CuRhLaCa (space group Amm2, No. 38) was studied in DFT-r2SCAN, where its nearest-neighbour Rh–Cu distance equals 2.63 angstrom, its nearest-neighbour La–Rh distance equals 2.97 angstrom and its nearest-neighbour Ca–Cu distance equals 3.00 angstrom.